Calculated properties

Crystal & Space group & Method & Result & measured \\
\hline
CsBiF$_6$ & Fm$\bar{3}$m, cubic & r²SCAN+rVV10 & density 3.13 g/cm³; energy above competing phases 77 meV/atom; cohesive energy 3.46 eV/atom & - \\
MgFeMo$_2$O$_8$ & P1, triclinic & r²SCAN+U & density 5.01 g/cm³; energy above competing phases 1 meV/atom & - \\
Rb$_4$SnSbI$_3$ & P3m1, trigonal & r²SCAN+rVV10 & density 4.07 g/cm³; energy above competing phases 43 meV/atom; cohesive energy 2.79 eV/atom & - \\
CsMnTe2 & I-4m2 & DFT-PBE & density 4.85 g/cm³; energy above competing phases 140 meV/atom; cohesive energy 2.83 eV/atom; states at Fermi level 0.49 per eV per atom & - \\
colquiriite-type LiCaCrF$_6$ & - & DFT-r2SCAN & density 3.23 g/cm³; energy above competing phases -18 meV/atom; cohesive energy 4.91 eV/atom & - \\
CsNiO3 & P63/mmc & DFT-r2SCAN & density 4.77 g/cm³; energy above competing phases 135 meV/atom; cohesive energy 3.79 eV/atom; states at Fermi level 0.65 per eV per atom & - \\
β-NaVO$_3$ & Pnma, orthorhombic & DFT-r2SCAN & density 2.96 g/cm³; energy above competing phases 10 meV/atom; cohesive energy 5.35 eV/atom & density = 2.877 g/cm³ (β, metamunirite, synthetic, specific gravity) \\
LiMgAgSn & F-43m & DFT-r2SCAN & density 5.56 g/cm³; cohesive energy 2.56 eV/atom; states at Fermi level 0.13 per eV per atom & - \\
Pd$_4$In$_3$Ga & Pm$\bar{3}$m, cubic & DFT-r2SCAN & density 9.04 g/cm³; energy above competing phases 305 meV/atom; cohesive energy 3.59 eV/atom; states at Fermi level 0.38 per eV per atom & - \\
CsAlO2 & Cmce & DFT-PBE & density 4.09 g/cm³; energy above competing phases 8 meV/atom; cohesive energy 5.08 eV/atom & - \\
Sr$_4$Fe$_3$ZrO$_{12}$ & R$\bar{3}$, rhombohedral & r²SCAN+U & density 5.51 g/cm³; energy above competing phases 25 meV/atom; states at Fermi level 0.11 per eV per atom & - \\
PtRb2Cl4F2 & I4/mmm, tetragonal & r²SCAN+rVV10 & density 4.20 g/cm³; energy above competing phases 43 meV/atom; cohesive energy 3.45 eV/atom & - \\